a search for surface states (r2SCAN) predicts that β-Al2TiO5 in Cmcm (face: (1 1 0)) has a theoretical total extent of surface states into the band gap of 0.25 eV, a theoretical extent of occupied surface states into the band gap of 0.17 eV and a theoretical intrusion of empty surface bands into the bulk gap of 0.07 eV.

a search for surface states (r2SCAN) gives ScGa3N4 in Cm (face: (0 1 0)) a theoretical total extent of surface states into the band gap of 0.29 eV, a theoretical extent of occupied surface states into the band gap of 0.20 eV and a theoretical intrusion of empty surface bands into the bulk gap of 0.09 eV.